First-principles data

| Crystal | Case | Functional | Remark | Gibbs energy barrier at 25 °C (largest rise from the reactants or any minimum reached first) [kJ/mol] | Log10 of the Eyring rate per bond in s⁻¹ (25 °C, 1 mol/L of etchant) |
|---|---|---|---|---|---|
| cleavage of the Mo–O bond by HF in water for the MoO$_2$(OH)-OMoO$_2$OH cluster model of MoO$_3$ | with 2 extra explicit water molecules and 1 M etchant, route where the new group first attaches to the metal | ωB97M-V/C-PCM//B3LYP-D4 | this method missed its lab check; the metal has fewer neighbors than in many solids, so may react far more easily than its film; the metal may hold too few waters; ωB97M-V's barriers on metals are below measured ones; forms with a further bridge, which can be much lower, were left out | 33.8 | 6.9 |